Simulation summary

When MoAl2Cu (Pmmm) is calculated with WC, the average DOS within approximately ±0.2 eV of the Fermi level is 0.545 states/eV per atom and the mean Fermi velocity ⟨vF⟩ is 5.108 10⁵ m/s.